crystal & space group & case & method & remark & result \\
\hline
ZrNi$_{2}$Si(10$\bar{1}$0) surface & P6$_{3}$/mmc & 10.2 Å film & r²SCAN+rVV10 & - & near-Fermi-level density of states (DOS, window half-width ≈ 0.2 eV) 0.740 states/eV per atom \\
Hf6ZrTi2 & P6/mmm & (10-10) surface, 16.8 Å film & vdW-DF3-opt2 & - & E$_{vac}$ − E$_{F}$ 3.69 eV \\
GdCu$_{2}$In & - & thin (110)-oriented layer, about 9 Å thick, with Hf for the outermost Gd & HSE06 hybrid DFT & - & calculated band gap 0.00 eV \\
WMoS$_{3}$Se & P$\bar{3}$m1 & I$_{\mathrm{Se}}$, 1 in 6 & rVV10 & - & energy of substitution 1.42 eV \\
BaCoSO & P2$_{1}$/m & Sr$_{\mathrm{Ba}}$, 1 in 8 & DFT (PBEsol) & - & total spin magnetic moment of the cell 0.000 Bohr magnetons; max. atomic spin moment m$_{s}$ 1.741 Bohr magnetons \\
Rb & - & thin (001)-oriented layer, about 11 Å thick, with Cs for the outermost Rb & DFT (PBEsol) & - & average nearest-neighbor distance 4.954 Å; height difference Δz between the highest and lowest atoms 8.875 Å; nearest-neighbor distance between a substituted site and the rest of the film 5.090 Å \\
Ta$_{4}$Mo & - & thin (001)-oriented layer, about 8 Å thick ({100} on the underlying cubic axes), with V for the outermost Ta & LDA (VWN) & - & near-Fermi-level density of states (DOS, window half-width ≈ 0.2 eV) 1.061 states/eV per atom \\
triclinic CuWO$_{4}$ & - & Y$_{\mathrm{W}}$, 1 in 4 & r2SCAN meta-GGA & not the ground state & lattice parameter along the a axis 4.699 Å; lattice constant b 4.996 Å; c-axis lattice parameter 5.861 Å; mean distance between the dopant and its 6 nearest neighbours 2.257 Å; ΔV/V (per-atom volumes) 1.690 % \\
Y$_{2}$NiGe$_{6}$ & Pm & Hf$_{\mathrm{Y}}$ (10-fold site), 1 in 8 & DFT-LDA & - & near-Fermi-level density of states (DOS, window half-width ≈ 0.4 eV) 0.273 states/eV per atom \\
Ni$_{5}$InP & P4/mmm & S$_{\mathrm{P}}$, 1 in 4 & HSE06 hybrid DFT & - & energy of substitution 0.99 eV \\
LuCoH3 & Cmcm & (100) surface, 7.1 Å film & PBEsol+DMFT & - & calculated band gap 0.00 eV \\
PtCu$_{2}$Al$_{2}$ & P3m1 & - & r²SCAN-L & - & near-Fermi-level density of states (DOS, window half-width ≈ 0.4 eV) 0.336 states/eV per atom \\
LaVO$_{3}$ & Pnma & Br$_{\mathrm{O}}$ (5-fold site), 1 in 24 & DFT (PBEsol) & not the ground state & near-Fermi-level density of states (DOS, window half-width ≈ 0.4 eV) 0.470 states/eV per atom; spin polarization near the Fermi level 86.16 %; total spin magnetic moment of the cell 16.97 Bohr magnetons; max. atomic spin moment m$_{s}$ 1.622 Bohr magnetons \\
ScRuIn & P-62m & - & DFT (PBEsol) & - & elastic constant C$_{33}$ 140.8 GPa; elastic constant C$_{44}$ 45.45 GPa; ν$_{VRH}$ 0.425 \\
Ti5Al2C3 & R-3m & - & DFT-LDA & - & near-Fermi-level density of states (DOS, window half-width ≈ 0.4 eV) 0.364 states/eV per atom \\
YSc$_{2}$GaO & Cmcm & - & MACE-MPA-0 (machine-learned potential) & - & E$_{form}$ -1.50 eV atom⁻¹ \\